Computed values

P-doped amorphous SiO2 (PSG) with eight Si atoms for every P atom (simulation cell Si32P4O74), one Ar atom, single-cell bottleneck in a ring containing 9 silicon and 9 oxygen atoms, center-to-nearest-atom distance 1.56 Å in the pristine glass, closest approach 2.63 Å between Ar and O; r²SCAN on r²SCAN+rVV10 geometries (remark: not checked against measurements; the glass is a bond-switching model); permeation activation energy EP (maximum along the most favorable pathway through the glass, measured from the free gas) 1.72 eV; activation energy for diffusion, from the most stable site to the top of the easiest path through the glass 1.80 eV
amorphous Si4O5N2, one HCl molecule, at one cell's bottleneck, in a ring of 6 Si, 1 N and 5 O atoms, centred 1.93 Å from the nearest atom of the undisturbed glass, closest contact H to O 2.25 Å; rev-vdW-DF2 on r²SCAN+rVV10 geometries (remark: not checked against measurements; a learned potential made the glass; for the intact gas, which may also react with the glass); permeation activation energy EP (maximum along the most favorable pathway through the glass, measured from the free gas) 2.27 eV; activation energy for diffusion, from the most stable site to the top of the easiest path through the glass 2.71 eV
amorphous SiOCN containing 11 atomic percent hydrogen (modeled as Si40O40N18C10H14), one H2 molecule, at the bottleneck of one cell, ring of 9 Si, 6 N and 3 O atoms, centered 1.67 Å from the nearest atom of the unperturbed glass, shortest contact H–H 1.83 Å; r²SCAN on r²SCAN+rVV10 geometries (remark: not checked against measurements; the glass is a bond-switching model); permeation activation energy EP (maximum along the most favorable pathway through the glass, measured from the free gas) 0.31 eV; activation energy for diffusion, from the most stable site to the top of the easiest path through the glass 0.36 eV
borosilicate glass with four B to 15 Si (modelled as Si30B8O72), one Ar atom, at one cell's bottleneck, in a ring of 8 Si and 8 O atoms, centred 2.04 Å from the nearest atom of the undisturbed glass, closest contact Ar to O 2.73 Å; PBE0-D3(BJ) on r²SCAN+rVV10 geometries (remark: not checked against measurements; the glass is a bond-switching model); permeation activation energy EP (maximum along the most favorable pathway through the glass, measured from the free gas) 0.97 eV; activation energy for diffusion, from the most stable site to the top of the easiest path through the glass 1.21 eV
borophosphosilicate glass with three B and two P to 14 Si (modelled as Si28B6P4O75), one Xe atom, at one cell's bottleneck, in a ring of 7 Si, 1 B, 3 P and 11 O atoms, centred 2.22 Å from the nearest atom of the undisturbed glass, closest contact Xe to O 2.84 Å; r²SCAN on r²SCAN+rVV10 geometries (remark: not checked against measurements; the glass is a bond-switching model); permeation activation energy EP (maximum along the most favorable pathway through the glass, measured from the free gas) 1.96 eV; activation energy for diffusion, from the most stable site to the top of the easiest path through the glass 1.72 eV
amorphous SiN:H network in which H makes up 20% of the atoms (Si44N62H26 cell), one Ne atom, bottleneck site of one supercell, within a ring formed by 6 Si and 6 N atoms, centred 1.66 Å from the closest atom of the undistorted network, shortest contact Ne···H = 1.96 Å; r²SCAN+rVV10 (remark: not checked against measurements; the glass is a bond-switching model); permeation activation energy EP (maximum along the most favorable pathway through the glass, measured from the free gas) 1.72 eV; activation energy for diffusion, from the most stable site to the top of the easiest path through the glass 1.74 eV; ZPE correction to the permeation barrier 0.04 eV
organosilicate glass (SiCOH) with CH3/Si = 2/3 (Si27C18O45H54 model), one He atom, at the bottleneck in one periodic cell, closest contact 2.47 Å between He of the gas and H of the glass, opening centred 2.15 Å from the nearest atom of the undisturbed structure; r²SCAN on r²SCAN+rVV10 geometries (remark: not checked against measurements; the glass is a bond-switching model; the gas only turns or shifts at the saddle; a lower path may be missing); permeation activation energy EP (maximum along the most favorable pathway through the glass, measured from the free gas) 0.09 eV; activation energy for diffusion, from the most stable site to the top of the easiest path through the glass 0.09 eV
organosilicate glass (SiCOH) with CH3/Si = 1/3 (Si30C10O55H30 model), one HCl molecule; r²SCAN on r²SCAN+rVV10 geometries (remark: not checked against measurements; the glass is a bond-switching model; in some cells one of the path's saddles is unconfirmed, so the barrier may be too low, or the top is approximate, as no saddle converged, or what the saddle joins is unconfirmed, or a lower path may be missing); median percolation barrier for permeation through 5 glass cells, each measured from the free gas 0.64 eV; overall diffusion barrier along the optimal minimum-energy path (MEP) through the glass, referenced to the lowest-energy site (5-cell median) 0.86 eV
densified glassy SiO2, one Cl2 molecule; r²SCAN+rVV10 (remark: not checked against measurements; the glass is a bond-switching model; for the intact gas, which may also react with the glass; in some cells a lower path may be missing); median percolation barrier for permeation through 5 glass cells, each measured from the free gas 3.25 eV; activation energy for permeation with ZPE correction (peak of the most favourable route through the glass, measured from the free gas, median across 5 cells) 3.30 eV; overall diffusion barrier along the optimal minimum-energy path (MEP) through the glass, referenced to the lowest-energy site (5-cell median) 2.99 eV; activation energy for diffusion with ZPE correction (peak of the most favourable route through the glass, measured from the lowest-energy site, median across 5 cells) 3.00 eV
organosilicate glass (SiCOH) with CH3/Si = 1 (Si22C22O33H66 model), one N2 molecule, at the bottleneck in one periodic cell, closest contact 2.54 Å between N of the gas and H of the glass, opening centred 1.95 Å from the nearest atom of the undisturbed structure; r²SCAN on r²SCAN+rVV10 geometries (remark: not checked against measurements; the glass is a bond-switching model; the top is approximate, as no saddle converged); permeation activation energy EP (maximum along the most favorable pathway through the glass, measured from the free gas) 0.27 eV; activation energy for diffusion, from the most stable site to the top of the easiest path through the glass 0.28 eV
amorphous sp²-bonded BN, one Kr atom; rev-vdW-DF2 on r²SCAN+rVV10 geometries (remark: not checked against measurements; the glass is a bond-switching model); median percolation barrier for permeation through 5 glass cells, each measured from the free gas 4.34 eV; overall diffusion barrier along the optimal minimum-energy path (MEP) through the glass, referenced to the lowest-energy site (5-cell median) 4.60 eV
amorphous hydrogenated silicon carbonitride (a-SiCN:H) containing 39 at.% hydrogen (Si36N22C28H54 model), one Ar atom, at the bottleneck in one periodic cell, closest contact 2.21 Å between Ar of the gas and H of the glass, opening centred 2.05 Å from the nearest atom of the undisturbed structure; rev-vdW-DF2 on r²SCAN+rVV10 geometries (remark: not checked against measurements; the glass is a bond-switching model); permeation activation energy EP (maximum along the most favorable pathway through the glass, measured from the free gas) 0.70 eV; activation energy for diffusion, from the most stable site to the top of the easiest path through the glass 0.83 eV
vitreous GeS2, one He atom, at the bottleneck in one periodic cell, closest contact 2.66 Å between He of the gas and S of the glass, opening centred 2.25 Å from the nearest atom of the undisturbed structure; PBE0-D3(BJ) on r²SCAN+rVV10 geometries (remark: not checked against measurements; a learned potential made the glass); permeation activation energy EP (maximum along the most favorable pathway through the glass, measured from the free gas) 0.27 eV; activation energy for diffusion, from the most stable site to the top of the easiest path through the glass 0.31 eV
hydrogen-free a-SiOC containing 9 at.% carbon (Si42C10O64 cell), one CH4 molecule, single-cell bottleneck in a ring containing 7 silicon and 7 oxygen atoms, center-to-nearest-atom distance 2.31 Å in the pristine glass, closest approach 2.12 Å between H and O; rev-vdW-DF2 on r²SCAN+rVV10 geometries (remark: not checked against measurements; the glass is a bond-switching model); permeation activation energy EP (maximum along the most favorable pathway through the glass, measured from the free gas) 1.47 eV; activation energy for diffusion, from the most stable site to the top of the easiest path through the glass 1.83 eV
vitreous HfSiO4, one H2O molecule, at one supercell's bottleneck, ringed by 2 Hf, 5 Si and 7 O atoms and centred 1.46 Å from the nearest atom of the empty host, with a closest H–O contact of 1.60 Å; r²SCAN+rVV10 (remark: not checked against measurements; a learned potential made the glass; for the intact gas, which may also react with the glass; a lower path may be missing); permeation activation energy EP (maximum along the most favorable pathway through the glass, measured from the free gas) 0.66 eV; activation energy for diffusion, from the most stable site to the top of the easiest path through the glass 2.03 eV; ZPE correction to the permeation barrier 0.13 eV
amorphous organosilica (SiCOH) with a quarter of its siloxane linkages replaced by Si-CH2-Si (represented by Si32C16O48H32), one Kr atom, one cell's bottleneck, 8 Si/2 C/6 O ring, center 1.7 Å from nearest pristine-glass atom, min. contact 2.77 Å (Kr–H); r²SCAN on r²SCAN+rVV10 geometries (remark: not checked against measurements; the glass is a bond-switching model); permeation activation energy EP (maximum along the most favorable pathway through the glass, measured from the free gas) 1.18 eV; activation energy for diffusion, from the most stable site to the top of the easiest path through the glass 1.19 eV
amorphous hydrogenated silicon carbonitride (a-SiCN:H) containing 21 at.% hydrogen (Si46N32C26H28 model), one Ar atom, one cell's bottleneck, 6 Si/3 C/3 N ring, center 0.64 Å from nearest pristine-glass atom, min. contact 2.30 Å (Ar–H); PBE0-D3(BJ) on r²SCAN+rVV10 geometries (remark: not checked against measurements; the glass is a bond-switching model; bonds of the glass change); permeation activation energy EP (maximum along the most favorable pathway through the glass, measured from the free gas) 4.10 eV; activation energy for diffusion, from the most stable site to the top of the easiest path through the glass 4.35 eV
vitreous Si2N2O, one H2 molecule, at one supercell's bottleneck, ringed by 6 Si, 2 N and 4 O atoms and centred 1.97 Å from the nearest atom of the empty host, with a closest H–O contact of 2.13 Å; PBE0-D3(BJ) on r²SCAN+rVV10 geometries (remark: not checked against measurements; a learned potential made the glass); permeation activation energy EP (maximum along the most favorable pathway through the glass, measured from the free gas) 0.98 eV; activation energy for diffusion, from the most stable site to the top of the easiest path through the glass 1.18 eV
vitreous Ta2O5, one N2 molecule, at the bottleneck in one periodic cell, closest contact 2.43 Å between N of the gas and O of the glass, opening centred 2.17 Å from the nearest atom of the undisturbed structure; PBE0-D3(BJ) on r²SCAN+rVV10 geometries (remark: not checked against measurements; a learned potential made the glass; what the saddle joins is unconfirmed; the top is approximate, as no saddle converged); permeation activation energy EP (maximum along the most favorable pathway through the glass, measured from the free gas) 2.90 eV; activation energy for diffusion, from the most stable site to the top of the easiest path through the glass 2.56 eV
vitreous Al2O3, one He atom, single-cell bottleneck in a ring containing 4 aluminum and 4 oxygen atoms, center-to-nearest-atom distance 1.82 Å in the pristine glass, closest approach 1.96 Å between He and O; r²SCAN+rVV10 (remark: not checked against measurements; a learned potential made the glass); permeation activation energy EP (maximum along the most favorable pathway through the glass, measured from the free gas) 1.99 eV; activation energy for diffusion, from the most stable site to the top of the easiest path through the glass 1.94 eV; ZPE correction to the permeation barrier 0.10 eV
vitreous Al2SiO5, one H2O molecule, at one supercell's bottleneck, ringed by 6 Al, 3 Si and 9 O atoms and centred 1.45 Å from the nearest atom of the empty host, with a closest H–O contact of 1.65 Å; rev-vdW-DF2 on r²SCAN+rVV10 geometries (remark: not checked against measurements; a learned potential made the glass; bonds of the glass change; for the intact gas, which may also react with the glass; one of the path's saddles is unconfirmed, so the barrier may be too low; a lower path may be missing); permeation activation energy EP (maximum along the most favorable pathway through the glass, measured from the free gas) 0.97 eV; activation energy for diffusion, from the most stable site to the top of the easiest path through the glass 2.07 eV
hydrogenated amorphous carbon (a-C:H, 36 at.% H, C96H54 cell), one triplet O2 molecule, one simulation cell's bottleneck, ring of 17 C atoms, centered 1.63 Å from the closest atom of the pristine glass, closest contact O···H = 1.96 Å; PBE0-D3(BJ) on r²SCAN+rVV10 geometries (remark: not checked against measurements; the glass is a bond-switching model; the search can miss sites where the gas takes an electron or reacts; a lower path may be missing); permeation activation energy EP (maximum along the most favorable pathway through the glass, measured from the free gas) 1.68 eV; activation energy for diffusion, from the most stable site to the top of the easiest path through the glass 1.75 eV
amorphous silicon oxyfluoride (SiOF) whose F atomic fraction is 7% (represented by Si36F8O68), one HCl molecule; rev-vdW-DF2 on r²SCAN+rVV10 geometries (remark: not checked against measurements; the glass is a bond-switching model); median percolation barrier for permeation through 5 glass cells, each measured from the free gas 0.69 eV; overall diffusion barrier along the optimal minimum-energy path (MEP) through the glass, referenced to the lowest-energy site (5-cell median) 1.06 eV
non-crystalline SiC hydrogenated to 42 at.% H (cell formula Si40C44H60), one H2 molecule, in the limiting constriction of one cell, whose centre lies 1.23 Å from the nearest atom of the undistorted network, shortest contact 1.76 Å for H···H; r²SCAN+rVV10 (remark: not checked against measurements; the glass is a bond-switching model); permeation activation energy EP (maximum along the most favorable pathway through the glass, measured from the free gas) 0.36 eV; activation energy for diffusion, from the most stable site to the top of the easiest path through the glass 0.47 eV; ZPE correction to the permeation barrier 0.10 eV